DFT (LDA) gives a neutral Ga vacancy (VGa) in Cu2InGaO4 (copper indium gallium oxide) (space group No. 164) (supercell size: 32 atoms) a theoretical ε(lowest unoccupied) − ε(highest occupied) of 0.000 eV.

DFT-PBEsol gives a substitutional Al impurity at the Si site (AlSi) (site 3 of 3) in Sn2Si5Ge7 (space group No. 8) (1-in-10 replacement) (remark: doubtful: it relaxed to a cell whose proportions differ from the given one's by over 8%) a theoretical ε(lowest unoccupied) − ε(highest occupied) of 0.000 eV.

DFT-PBEsol gives a substitutional N impurity at the O site (NO) (next to 3 Sn and 1 Zn) in MgZnSn4O10 (magnesium zinc tin oxide) (space group No. 38) (dopant: N, 5%) a theoretical ε(lowest unoccupied) − ε(highest occupied) of 0.303 eV.

r2SCANh gives a substitutional Ge impurity at the B site (GeB) (site 2 of 2) in Al2BAs3 (space group No. 156) (1-in-6 replacement) (remark: doubtful: the step to a band edge, which was taken from another method's bands, may not hold here) a theoretical ε(lowest unoccupied) − ε(highest occupied) of 0.000 eV.

DFT (LDA) predicts that Cl substituting for S (site 2 of 3) in WMoS3Se (space group P3m1) (16.7% Cl) has a theoretical ε(lowest unoccupied) − ε(highest occupied) of 0.000 eV.

DFT (LDA) predicts that a substitutional Bi impurity at the Sn site (BiSn) (site 2 of 2) in ordered Sn0.2Si0.3Ge0.5 (space group No. 8) (1-in-6 replacement) has a theoretical ε(lowest unoccupied) − ε(highest occupied) of 0.000 eV.

HSE03 gives neutral antisite P on the I sublattice (PI) in MgCdPI (space group No. 156) (-1% biaxial strain in the (0001) plane of the ordered structure, 36-atom supercell) a theoretical ε(lowest unoccupied) − ε(highest occupied) of 0.000 eV and a largest on-site spin moment of 0.117 μ_B.

DFT-PBEsol predicts that neutral antisite Al on the As sublattice (AlAs) (site 4 of 4) in ordered In0.75Al0.25As (space group No. 160) (supercell size: 32 atoms) has a theoretical ε(lowest unoccupied) − ε(highest occupied) of 0.000 eV.

DFT-PBEsol gives neutral antisite As on the Al sublattice (AsAl) (site 3 of 3) in GaAlPAs (space group No. 25) (supercell size: 24 atoms) a theoretical ε(lowest unoccupied) − ε(highest occupied) of 0.000 eV.

DFT-HSE06 gives a substitutional Pd impurity at the Cu site (PdCu) (6-fold site) in Ba2NaAgCu2O4 (space group No. 2) (1-in-6 replacement) a theoretical ε(lowest unoccupied) − ε(highest occupied) of 1.605 eV, a total magnetization of the cell of 1 μ_B and a largest on-site spin moment of 0.579 μ_B.

DFT-PBE predicts that a substitutional As impurity at the Ge site (AsGe) (site 3 of 3) in ordered Ge0.25Si0.75 (space group No. 143) (1-in-9 replacement) has a theoretical ε(lowest unoccupied) − ε(highest occupied) of 0.000 eV.

DFT-PBE gives a substitutional As impurity at the O site (AsO) (next to 2 Pb) in Ba2ZrPbO6 (barium zirconium lead oxide) (space group No. 123) (1-in-24 replacement) a theoretical ε(lowest unoccupied) − ε(highest occupied) of 0.000 eV.

rev-vdW-DF2 predicts that As substituting for Se (site 2 of 4) in WMoSe4 (space group P-3m1) (4.17% As) has a theoretical ε(lowest unoccupied) − ε(highest occupied) of 0.000 eV.

DFT (LDA) predicts that an isolated sheet of GeSc2SeTe3 has a theoretical ε(lowest unoccupied) − ε(highest occupied) of 0.000 eV.

DFT-PBE gives a substitutional Mg impurity at the In site (MgIn) (site 1 of 2) in InGaAlSb3 (indium gallium aluminum antimonide) (space group No. 1) (1-in-4 replacement) a theoretical ε(lowest unoccupied) − ε(highest occupied) of 0.000 eV.

DFT-PBE predicts that InGa3Al2As6 (space group P3m1) has a theoretical ε(lowest unoccupied) − ε(highest occupied) of 0.078 eV.

DFT-PBEsol predicts that In2Al2PSb3 (space group P3m1) has a theoretical ε(lowest unoccupied) − ε(highest occupied) of 0.000 eV.

rev-vdW-DF2 gives the neutral Sb self-interstitial (Sb(i)) in GeSb2S2Te2 (space group No. 160) (supercell size: 28 atoms) a theoretical ε(lowest unoccupied) − ε(highest occupied) of 0.000 eV.

DFT-HSE06 gives a neutral S-on-W antisite (next to 6 Se) in W2SSe3 (space group Pmn21) (24-atom cell) (remark: doubtful: the k-points may have missed a band edge, or a crossing of bands) a theoretical ε(lowest unoccupied) − ε(highest occupied) of 0.264 eV.

HSEsol gives a substitutional Sb impurity at the Se site (SbSe) in CdHgSSe (space group No. 156) (1-in-9 replacement) a theoretical ε(lowest unoccupied) − ε(highest occupied) of 0.186 eV, a total magnetization of the cell of 1.001 μ_B and a largest on-site spin moment of 0.185 μ_B.

r2SCANh+D4 predicts that ThGa2 (space group I41/amd) (under +1.6% of biaxial strain in the (001) plane) has a theoretical ε(lowest unoccupied) − ε(highest occupied) of 0.026 eV.

DFT-PBEsol predicts that a neutral H interstitial (H(i)) in FeSi-type CoSi (supercell size: 32 atoms) has a theoretical ε(lowest unoccupied) − ε(highest occupied) of 0.000 eV.

DFT-HSE06 predicts that B substituting for Ge (next to 6 Te) in SnGe2SeTe2 (space group P3m1) (12.5% B) has a theoretical ε(lowest unoccupied) − ε(highest occupied) of 0.167 eV, a total magnetization of the cell of 1 μ_B and a largest on-site spin moment of 0.227 μ_B.

PW91 gives intermetallic Ti3Al (space group No. 194) a theoretical ε(lowest unoccupied) − ε(highest occupied) of 0.000 eV.

LDA+U gives CuSnF6 (copper tin fluoride) (space group No. 2) a theoretical ε(lowest unoccupied) − ε(highest occupied) of 2.526 eV.

DFT-PBEsol predicts that a substitutional N impurity at the O site (NO) (site 3 of 3) in ordered Cd0.2Mg0.8O (space group No. 119) (dopant: N, 10%) has a theoretical ε(lowest unoccupied) − ε(highest occupied) of 0.000 eV.

DFT (LDA) gives Zn6S2Se3Te (space group No. 156) a theoretical ε(lowest unoccupied) − ε(highest occupied) of 0.138 eV.

DFT-PBEsol predicts that a neutral F interstitial (F(i)) in Ga5AlAs6 (gallium aluminum arsenide) (space group No. 156) (supercell size: 36 atoms) has a theoretical ε(lowest unoccupied) − ε(highest occupied) of 0.000 eV.

vdW-DF-cx predicts that a neutral Sn vacancy (VSn) in SnGeS2Se2 (space group No. 12) (supercell size: 36 atoms) (remark: doubtful: the cell, or its vacuum, may be too small for this result) has a theoretical ε(lowest unoccupied) − ε(highest occupied) of 0.179 eV.

DFT-r2SCAN gives a substitutional C impurity at the N site (CN) (site 2 of 8) in TiGe3Si2N8 (space group No. 6) (1-in-24 replacement) a theoretical ε(lowest unoccupied) − ε(highest occupied) of 1.228 eV.

DFT-PBEsol predicts that a substitutional Cl impurity at the N site (ClN) (site 2 of 2) in Ti4AlN3 MAX phase (dopant: Cl, 5.56%) has a theoretical ε(lowest unoccupied) − ε(highest occupied) of 0.000 eV.

DFT-PBEsol gives Pd substituting for Cu (site 2 of 2) in Cu4InGa3O8 (space group P2/m) (12.5% Pd) a theoretical ε(lowest unoccupied) − ε(highest occupied) of 0.000 eV.